Simulation summary

Within r2SCAN, BaCa$_2$PdY (P4/mmm, #123) is found to have a bare conduction-electron plasma energy E$_p$ of 2.27 eV, a lowest unscreened intraband plasma energy over electric-field directions of 1.97 eV, a position of the lowest plasmon resonance of 7.74 eV, a plasmonic figure of merit −ε′/ε″ at 633 nm of 0.40, a solar absorptance of an opaque sample of 42 % and a daylight transmission at 10 nm thickness of 39 %.

LaO$_4$V (P4/nbm, #125) was studied in r2SCAN, where its average partial charge on lanthanum by Bader partitioning equals 2.27 e, its average partial charge on vanadium by Bader partitioning equals 2.28 e and its average partial charge on oxygen by Bader partitioning equals -1.14 e.